Calculated properties

[EAM (force field)] CoAg5 [Cmmm] (remark: not the ground state): V/N = 16 Å3/atom